First-principles data

Task: estimate the r²SCAN result for the Fe-Co compound Fe₅Co₂ (I4/mmm).
Answer: mean Bader charge (Fe) 0.05 e and mean Bader charge (Co) -0.13 e

Q: What does r2SCAN+U+rVV10 give for ordered Zr₀.₅Ti₀.₅Br₂ (Cm)?
A: The electron mass within layers is 3.8 m_e, the electron density of states mass is 9.1 m_e, the effective density of conduction states at 300 K is 6.9e+20 per cm³, the distance to the next conduction band of its spin is 0.02 eV, the hole mass is 1.3 m_e and the hole mass within layers is 0.91 m_e.

Task: estimate the r²SCAN result for the Y-Co-Ga compound Y₃Co₆Ga₂ (Im3̄m).
Answer: formation energy -0.26 eV per atom

Task: estimate the r2SCAN+rVV10 result for lutetium oxychloride (R3̄m).
Answer: energy above hull 0.0 meV/atom, cohesive energy 6.37 eV/atom and density 6.92 g/cm³

Q: What does r²SCAN give for the Sr-Cd compound SrCd₂ (Imma)?
A: The mean Bader charge (Sr) is 1.34 e and the mean Bader charge (Cd) is -0.67 e.

Task: estimate the r²SCAN result for tantalum niobium carbide (Ta₂Nb₂C₃) (C2/m).
Answer: elastic constant (C44) 147 GPa, elastic constant (C55) 137 GPa, elastic constant (C66) 190 GPa, elastic constant (C15) 16.9 GPa, elastic constant (C25) 7.2 GPa and elastic constant (C35) 38.7 GPa

Q: What does r²SCAN give for the Sc-Co-Al compound ScCo₂Al (Fm3̄m)?
A: The interband ε2 (0.5 eV) is 43, the interband ε2 (0.75 eV) is 24, the interband ε2 (1 eV) is 18, the interband ε2 (1.25 eV) is 21, the interband ε2 (1.5 eV) is 21 and the interband ε2 (2 eV) is 20.

Task: estimate the r²SCAN result for zirconium nickel silicide (ZrNi₁₅Si₄) (P4/mmm).
Answer: formation energy -0.41 eV per atom